{"compound": "missing arsenic atom with 2 added hydrogen atoms near the interface of Al2O3 with the cation-terminated In0.5Ga0.5As(001) substrate", "system": "2.0 Å inside In0.5Ga0.5As from interface 1, the cation-terminated top In0.5Ga0.5As (001) surface capped by Al2O3", "method": "HISS", "remark": "one site in one model; the passivant doesn't stay bonded at the defect; includes a wider rearrangement of the stack; its depth differs with its charge; the same calculation in HSE06 missed its lab check", "+3/+1 trap level above the In0.5Ga0.5As valence band edge [eV]": 0.27}
{"compound": "amorphous HfO2 on amorphous InGaZn4O7", "system": "Zn atom (bonded to 4 O at 1.88 to 2.02 Å; 5.0 Å from the defect's centre; 6.9 Å into the amorphous InGaZn4O7 from the other interface) at N on O's site with added H (charge +6; 4.0 Å into the amorphous InGaZn4O7 from the interface) in a stack", "method": "PBEsol ΔSCF on HSE06 geometries", "remark": "atoms' shifts narrowly missed their lab check; one small model of the interface; includes a wider rearrangement of the stack; an unsure alignment; atoms move off their sites", "Zn 2p binding energy shift relative to the average inside the defect-free amorphous InGaZn4O7 [eV]": 0.04, "initial-state part of ΔE_B(Zn 2p) w.r.t. the mean E_B of interior sites in amorphous InGaZn4O7 with the defect absent [eV]": 0.16, "final-state contribution to the Zn 2p core-level shift relative to the mean line inside defect-free amorphous InGaZn4O7 [eV]": -0.12}
{"compound": "CH2OH adsorbed on Ru(10-15) precovered with 1.2 dmbd per nm²", "system": "1.69 nm² cell, dmbd: 2,3-dimethylbutadiene", "method": "RPBE//rev-vdW-DF2", "remark": "the same calculation in rev-vdW-DF2 missed its lab check on clean surfaces; the clean surface's cell may differ in width", "adsorption energy relative to that on the clean surface (positive = destabilized) [eV]": 0.04}
{"compound": "the reaction CCHCH2CHCCHCHC* → CCHCHCHCCHCHC* + H* on Pt(111)", "method": "RPBE//rev-vdW-DF2", "remark": "not checked against measurements", "reaction energy at infinite separation of the adsorbed species [eV]": 0.31}
{"compound": "amorphous indium-zinc oxide (1:2 In:Zn)", "system": "In atom (bonded to 5 O; 2.67 Å from the defect) at interstitial H (charge -1; as a hydroxyl; nearest metals Zn at 2.7 Å, In at 2.7 Å, Zn at 2.8 Å, Zn at 3.1 Å and Zn at 3.1 Å)", "method": "r2SCAN meta-GGA", "remark": "not checked against measurements; a learned potential made the glass; it may ionize in a larger cell; metals trap two of the electrons, and in HSE06 such forms are almost never as stable as charge +1; includes a lasting rearrangement of the glass; without the cell's charged background, about 0.2 eV higher per unit of positive charge; with the core hole its sign may differ", "initial-state contribution to the In 1s binding energy shift from the average over In atoms in the defect-free film [eV]": 0.25, "In 1s binding energy shift in the initial-state approximation, relative to the same atom without the defect [eV]": 0.03}
{"compound": "reaction [La(NO3)(H2O)7]²⁺ ⇌ [La(NO3)(OH)(H2O)6]⁺ + H⁺ in aqueous solution", "system": "ligand, in any protonation state: nitrate", "method": "ωB97M-V/SMD//B3LYP-D4 with 12 explicit outer waters", "remark": "this method missed its lab check; the method's mean absolute error on like measurements is 1.6 log units", "acid dissociation exponent at 25 °C": 10.6, "standard Gibbs free energy of reaction at 25 °C [kJ/mol]": 60.3}
{"compound": "hydroxylated monoclinic HfO2(-111), with 2.3 terminal OH and 2.3 bridging OH per nm²", "system": "O atom (bonded to C; one of 3 alike) of intact adsorbed dicobalt hexacarbonyl tert-butylacetylene, coverage 0.76 per nm²", "method": "r2SCAN+rVV10", "interatomic distance between bonded O and C atoms [angstrom]": 1.14, "vertical position with respect to the top non-H surface atom prior to adsorption [angstrom]": 4.4}
{"compound": "β-Si3N4(0001) with surface group densities of 6.0 nm⁻² for NH2 and 6.0 nm⁻² for NH", "system": "etch step (*N)2(*NH)Sn(NH2) + HCl(g) → (*N)2(*NH)SnCl + NH3(g) (HCl replacing NH2; Sn in place of the reacting Si atom), 1.50 nm² supercell", "method": "rev-vdW-DF2//r2SCAN+rVV10", "remark": "r2SCAN+rVV10 missed its lab check on barriers; a higher saddle may lie on the way; the saddle covers only a later part of the step; the saddle covers only part of the step", "reverse barrier height measured from the adsorbed product state [eV]": 0.17}
{"compound": "clean (110) surface of InP", "system": "Si atom (in Cl3Si; bonded to 3 Cl, and to P of the surface) of reacted SiCl4 (split into Cl3Si (on P) and Cl (on In)), surface concentration Γ = 0.68 nm⁻²", "method": "r2SCAN ΔSCF on r2SCAN+rVV10 geometries", "remark": "its lab check passed, but had no case like this; other products may be lower", "binding energy E_b of the silicon 2p3/2 level with respect to the vacuum level of the surface without adsorbates (calibrated to one measured line) [eV]": 107.91}
{"compound": "reaction Rh(CH2CHCHCH2)(Cp)* → Rh(Cp)* + CH2CHCHCH2* on Rh(111) precovered with 12.7 H per nm²", "system": "1.57 nm² surface supercell", "method": "harmonic transition-state theory on optB88-vdW//rev-vdW-DF2", "remark": "the same calculation in rev-vdW-DF2 missed its lab check on clean surfaces' barriers; no saddle was found on the path; may be too fast, as any rise to the separated fragments isn't counted", "log10 of the reactive sticking probability at 300 °C, assuming no blocking by the layer": 0.0}
{"compound": "bare Al(111) slab", "system": "Cl atom (bonded to 2 Al of the surface) of reacted ClF3 (split into Cl (on Al) and 3 × F (on Al)), surface concentration Γ = 0.91 nm⁻²", "method": "RPBE ΔSCF on r2SCAN+rVV10 geometries", "remark": "its lab check passed, but had no case like this; other products may be lower", "E_B(Cl 2p3/2) (E_F = 0, calibrated to one experimental line) [eV]": 199.26}
{"compound": "wurtzite AlN", "space_group": "P63mc", "system": "Ca on Al's site next to interstitial H, charge -1, spin 1/2, about Cs symmetry, nucleus: Al with 4 N at 1.85 to 1.94 Å and 1 H at 2.00 Å, 2.0 Å from the atom with the most spin, mean of 2 alike", "method": "HSE06 hybrid DFT", "remark": "this charge is never the stable one; the isotropic part lacks core polarization", "smallest-magnitude principal value of the ²⁷Al hyperfine tensor [MHz]": -8.08, "intermediate-magnitude principal component of A(²⁷Al) [MHz]": -10.8, "aluminum-27 A-tensor principal value with the largest magnitude [MHz]": -11.2}
{"compound": "Ge(100)-(2×1), with one OH and one H on each dimer, and every OH on the same side of the row", "system": "C atom (in C2H5; bonded to 2 H and C, and to Ge of the surface) of reacted ZnEt2 (split into C2H6OZn (with OH from the slab, on O) and C2H5 (on Ge)), coverage 0.78 per nm²", "method": "r2SCAN+rVV10", "remark": "other products may be lower", "interatomic distance between bonded C and H atoms [angstrom]": 1.09, "C-C bond distance [angstrom]": 1.52, "distance from adsorbate C to the bonded surface Ge atom [angstrom]": 1.98, "vertical position with respect to the top non-H surface atom prior to adsorption [angstrom]": 0.4}
{"compound": "reactant complex of the gas-phase protolysis MoH2Cp2 + CH3CH(CH3)OH → MoH(CH3CH(CH3)O)Cp2 + H2", "system": "in the singlet electronic state", "method": "PW6B95-D3(BJ)//ωB97X-D3(BJ)", "remark": "not checked against measurements", "enthalpy at 298 K with respect to the infinitely separated reactants [kJ/mol]": -30.0}
{"compound": "α-aluminum(III) oxide", "system": "Y–Si defect pair (Y(Al)–Si(Al)), charge 0, spin 1/2, about C3 symmetry, nucleus: Al with 6 O at 1.83 to 2.01 Å, 3.39 Å from the atom with the most spin, mean of 3 alike", "method": "HSE06 hybrid DFT", "remark": "this charge is never the stable one; the isotropic part lacks core polarization", "²⁷Al Fermi contact coupling A_iso [MHz]": 6.59, "²⁷Al dipolar hyperfine coupling b (A_∥ = a_iso + 2b) [MHz]": 0.61}
{"compound": "RhAl", "space_group": "Pm-3m", "system": "Br trapped at a vacancy of Al, Br next to 8 Rh and 6 Al, including the vacancy's formation, Br taken from Br2 gas, removed Al referred to the pure element", "method": "PBEsol on rescaled r2SCAN geometries", "remark": "not checked against measurements", "heat of solution without zero-point correction [eV]": 4.90, "E_sol incl. r2SCAN ZPE [eV]": 4.92}
{"compound": "H3O⁺-assisted cleavage of the Sc–O bond by HF in water for the ScCl2(H2O)-OSc(OH)2(H2O) cluster model of Sc2O3", "system": "3 additional explicit water molecules, 1 M preassociated etchant, incoming ligand binds to the metal first", "method": "LC-ωPBE-D3(BJ)/SMD//B3LYP-D4", "remark": "this method missed its lab check; the change with temperature is unreliable; the metal has fewer neighbors than in many solids, so may react far more easily than its film; the metal may hold too few waters; ωB97M-V's barriers on metals are below measured ones; forms with a further bridge, which can be much lower, were left out", "base-10 logarithm of the per-bond Eyring rate in s⁻¹ at 80 °C and a pre-associated etchant concentration of 1 mol L⁻¹": 6.3}
{"compound": "amorphous multicomponent oxide with In, Ga and Zn cations in a mole ratio of 2:1:3", "system": "Ga atom (with a share of the trapped electrons; neighbours O at 1.87, 1.88 and 1.91 Å; nearest metal In at 2.58 Å; 2.49 Å from the defect) at interstitial H (charge -1; as a hydroxyl; nearest metals Zn at 2.4 Å, Ga at 2.5 Å, Ga at 2.5 Å, Ga at 2.6 Å and Zn at 3.3 Å)", "method": "HSE06 ΔSCF on r2SCAN geometries", "remark": "not checked against measurements; a learned potential made the glass; metals trap two of the electrons, and in HSE06 such forms are almost never as stable as charge +1; includes a lasting rearrangement of the glass; without the cell's charged background, about 0.2 eV higher per unit of positive charge", "Ga 2p BE shift vs. mean Ga BE of the defect-free film [eV]": -0.35}
{"compound": "molybdenum", "space_group": "Im-3m", "system": "substitutional Fe on the Mo site at the 1/2⟨111⟩ 71° mixed dislocation, 1/2⟨111⟩(110) slip system, dislocation line along ⟨111⟩, one defect every 8.1 Å along the dislocation", "method": "DFT (PBEsol)", "Fe nearest-neighbour distance in bulk [angstrom]": 2.70, "Löwdin atomic charge on Fe (bulk) [e]": 0.50, "local magnetic moment of Fe in the bulk host (Hirshfeld partitioning) [μ_B]": 2.34}
{"compound": "otherwise clean Si(001)-(2×1) surface", "system": "reaction SiH2Cl* → SiHCl* + H* (decomposition of an adsorbed fragment; the group's H moves to a surface Si atom that is three or more bonds from its site, and its Si atom bonds to a surface Si atom that is two bonds from its site) at the two atoms of one dimer (Si-SiH2Cl and Ge-Cl), surface cell area 2.36 nm²", "method": "transition-state theory on rev-vdW-DF2//r2SCAN+rVV10", "remark": "r2SCAN+rVV10 missed its lab check on barriers; a bare dimer is flat rather than buckled in some state; a spin crossing wasn't calculated; its electronic state is in doubt; may be too high, as neighbouring dimers tilt alike at a saddle; the reference surface relaxed to a lower form", "log₁₀ of the first-order rate constant for barrier crossing at 400 °C, in s⁻¹": 5.5}
{"compound": "Ga2O3 with an amorphous structure", "system": "O atom (bonded to 3 Ga; 2.46 Å from the defect) at an O vacancy holding one H (charge -1; as H on metal; the missing O was bonded to 3 Ga; nearest metals Ga at 1.4 Å, Ga at 1.7 Å, Ga at 2.1 Å, Ga at 3.1 Å and Ga at 3.5 Å)", "method": "HSE06 on r2SCAN geometries", "remark": "such values missed their lab check; a learned potential made the glass; metals trap two of the electrons", "¹⁷O NMR quadrupolar coupling parameter C_Q [MHz]": 4.95}
{"compound": "tantalum-doped β-Ga2O3 (C2/m) at a doping level of 9.5×10²⁰ cm⁻³ (2.5% of the gallium sites)", "system": "periodic neutral impurity centers of C_1h symmetry, 6 O in the first coordination shell, pristine r2SCAN lattice vectors, non-SOC calculation", "method": "LAK on r2SCAN geometries", "remark": "not checked against measurements", "change in VBM energy due to doping, with the host atom cores as reference [eV]": -0.045, "VBM spectral weight [%]": 96, "Ta share of the VB edge [%]": 0.0, "valence band edge spin splitting (minority minus majority) [eV]": 0.001, "dopant-induced CB edge shift (host-core reference) [eV]": -0.025, "Bloch character retained by the conduction band edge [%]": 59}
{"compound": "amorphous indium-gallium oxide (1:2 In:Ga)", "system": "Ga atom (bonded to 4 O; 2.48 Å from the defect) at interstitial H (charge -1; as a hydroxyl; nearest metals Ga at 2.4 Å, Ga at 2.5 Å, Ga at 2.8 Å, In at 2.9 Å and In at 3.2 Å)", "method": "LAK on r2SCAN geometries", "remark": "such values missed their lab check; a learned potential made the glass; metals trap two of the electrons, and in HSE06 such forms are almost never as stable as charge +1; includes a lasting rearrangement of the glass; the sign means little, as η is near 1", "⁷¹Ga quadrupole coupling constant (C_Q) [MHz]": -14.7}
{"compound": "amorphous multicomponent oxide with In, Ga and Zn cations in a mole ratio of 1:3:2", "system": "O atom (neighbours Ga at 1.82 Å (which has 4 O), Zn at 1.90 Å (4 O), In at 2.18 Å (5 O); 3.05 Å from the defect) at an O vacancy (charge 0; the missing O was bonded to 2 Ga and 1 Zn; nearest metals Ga at 1.7 Å, Ga at 1.7 Å, Zn at 2.8 Å, Ga at 3.2 Å and Ga at 3.3 Å)", "method": "LAK with a full core hole on r2SCAN geometries", "remark": "such values missed their lab check; a learned potential made the glass", "E_onset(with defect) − E_onset(without defect) for the same atom's O K-edge absorption [eV]": -0.18, "centre-of-gravity shift of the O K-edge absorption spectrum with respect to the same atom in the defect-free cell [eV]": 0.02}
{"compound": "threefold-coordinated Si atom with one dangling bond and three Si neighbours, near the interface between HfO2 and Si(001)", "system": "0.6 Å into the Si from interface 1, the upper (001) face of Si against HfO2, total charge -1, reaction: Si-H + H in a bond of the channel → bare Si + H2", "method": "HSE06 + transition-state theory with a kT/h prefactor", "remark": "one path at one site in one model; this method missed its lab check", "log10 of the ZPE-corrected forward rate constant in s⁻¹ at 125 °C": 3.4, "log10 of the ZPE-corrected forward rate constant in s⁻¹ at 400 °C": 7.5}
{"compound": "electron-impact appearance of py⁺ from gaseous SbCl3(py), with neutral SbCl3 and 2 e⁻ as co-products", "system": "py: pyridine", "method": "B2GP-PLYP-D3(BJ)//ωB97X-D3(BJ)", "remark": "not checked against measurements", "thermochemical threshold at 0 K [eV]": 9.69}
{"compound": "the gas-phase reaction Sc(OMe)3 + NH3 → Sc(NH2)(OMe)2 + MeOH", "method": "PBE0-D3(BJ)", "remark": "not checked against measurements; the saddle lies below the separated products; the reactants first form a complex; the barrier from the reactants' complex may be much higher", "entropy of the transition state relative to the separated reactants at 298 K and 1 bar, single step [J/(mol K)]": -150}
{"compound": "[TeO2F2]²⁻(aq)", "system": "seesaw-shaped, spin multiplicity 1", "method": "ωB97M-V/SMD//B3LYP-D4 with no outer waters", "Te partial atomic charge (IAO) [e]": 1.99, "mean IAO partial charge on the F ligands [e]": -0.77, "average net charge per oxo ligand from IAO population analysis [e]": -1.23}
{"compound": "AlCTi2", "space_group": "P6_3/mmc", "system": "interstitial vanadium diffusion", "method": "RPBE on r2SCAN geometries", "remark": "not checked against measurements", "barrier to migration parallel to the (001) plane [eV]": 0.42, "upper bound on the barrier to 3D long-range migration, E_m [eV]": 4.80, "formation energy of the highest transition state for V migration, referenced to bulk V [eV]": 2.53}
{"compound": "HfZrO4", "space_group": "Pc", "system": "N on O's site next to Sr on Hf's site, an ordered alloy, in its lowest form at each charge", "method": "DD-r2SCAN", "remark": "the supercell may bias an open shell's anisotropy; not checked against measurements", "minimum principal component of the elastic dipole tensor for q = 0 (positive = expansive) [eV]": 18.3, "middle principal value of the elastic dipole tensor P_ij at q = 0 (positive = expands the crystal) [eV]": 22.0, "maximum eigenvalue of the elastic dipole tensor P_ij for q = 0 (positive = expansive) [eV]": 28.5}
{"compound": "cubic boron monoarsenide", "system": "interstitial Hf atom, minimum-energy geometry along the jump path", "method": "r2SCAN meta-GGA", "remark": "not checked against measurements", "lowest principal value of the defect elastic dipole, q = +2, Fermi energy at the valence-band maximum (expansion positive) [eV]": 21.3, "middle of the three eigenvalues of the elastic dipole P, charge state q = +2, Fermi level pinned at the VBM, P > 0 for expansion [eV]": 26.1, "most positive principal value of the elastic dipole tensor for charge state +2, Fermi level pinned at the VBM (positive for an expansive defect) [eV]": 26.1}
{"compound": "amorphous In2O3", "system": "O atom (bonded to 4 In; 3.69 Å from the defect) at interstitial H (charge +1; as a hydroxyl; nearest metals In at 2.6 Å, In at 2.6 Å, In at 2.6 Å, In at 2.7 Å and In at 2.8 Å)", "method": "r2SCAN meta-GGA", "remark": "such values missed their lab check; a learned potential made the glass", "¹⁷O NMR quadrupolar coupling parameter C_Q [MHz]": -0.80, "η_Q": 0.67}